First-principles data

At the r²SCAN level, W2ReSi6 (Fmmm, no. 69) shows a density of 10.04 g/cm³, an energy above competing phases of 58 meV/atom, a cohesive energy of 6.00 eV/atom and a states at Fermi level of 0.24 per eV per atom.
At the r²SCAN level, MnAuS2 (P-6m2, no. 187) shows a density of 6.82 g/cm³, an energy above competing phases of 108 meV/atom, a cohesive energy of 3.66 eV/atom and a states at Fermi level of 0.30 per eV per atom.
At the r2SCAN+rVV10 level, Ca6Cd2As2S5 (R-3m, no. 166) shows a density of 3.68 g/cm³, an energy above competing phases of 36 meV/atom and a cohesive energy of 4.36 eV/atom.
At the r²SCAN level, Nd32RhBi15Sb16 (Pm-3m, no. 221) shows a density of 7.63 g/cm³, an energy above competing phases of 26 meV/atom and a states at Fermi level of 0.07 per eV per atom.
According to r2SCAN+rVV10, Pd9Se (P4/nmm, no. 129) has a density of 10.86 g/cm³, an energy above competing phases of 31 meV/atom, a cohesive energy of 4.33 eV/atom and a states at Fermi level of 1.26 per eV per atom.
According to r2SCAN+rVV10, Ta28AgTe4Se4 (Cmmm, no. 65) has a density of 13.39 g/cm³, an energy above competing phases of 41 meV/atom, a cohesive energy of 7.18 eV/atom and a states at Fermi level of 0.69 per eV per atom.
According to r²SCAN, MgSc5Nb6O24 (P-1) has a density of 4.71 g/cm³, an energy above competing phases of 34 meV/atom and a cohesive energy of 6.80 eV/atom.
According to PBEsol, MnIrTe4 (P-3m1, no. 164) has a density of 8.68 g/cm³, an energy above competing phases of 40 meV/atom and a states at Fermi level of 0.59 per eV per atom.
According to r²SCAN, Ba8V15ReO40(SeO3)8 (Pm, no. 6) has a density of 4.50 g/cm³, a cohesive energy of 5.38 eV/atom and a states at Fermi level of 0.092 per eV per atom.
At the r2SCAN+rVV10 level, Ca2LaCu4 (R-3m) shows a density of 4.72 g/cm³, an energy above competing phases of 19 meV/atom, a cohesive energy of 3.70 eV/atom and a states at Fermi level of 0.69 per eV per atom.
At the r2SCAN+rVV10 level, sodium trichloromercurate (Pnma, no. 62) shows a density of 4.24 g/cm³, an energy above competing phases of 46 meV/atom and a cohesive energy of 2.48 eV/atom.
According to r2SCAN+rVV10, CdAl2SiAs4 (P-42m, no. 111) has a density of 4.42 g/cm³ and a cohesive energy of 3.57 eV/atom.
At the r2SCAN+rVV10 level, Pt3Te2 (R-3m) shows a density of 12.78 g/cm³, an energy above competing phases of 92 meV/atom, a cohesive energy of 4.88 eV/atom and a states at Fermi level of 0.49 per eV per atom.
According to r2SCAN+rVV10, In6AsP5 (C222) has a density of 4.91 g/cm³, an energy above competing phases of 2 meV/atom and a cohesive energy of 3.41 eV/atom.
At the r2SCAN+rVV10 level, Pd4SbTe6I (P3m1, no. 156) shows a density of 7.87 g/cm³, an energy above competing phases of 38 meV/atom, a cohesive energy of 3.42 eV/atom and a states at Fermi level of 0.37 per eV per atom.
According to r2SCAN+D4, BiAsO4 (P21/m) has a density of 6.61 g/cm³. Measurements on BiAsO4 (monoclinic, P21/c) find a density of 7.14 g/cm³ (298 K).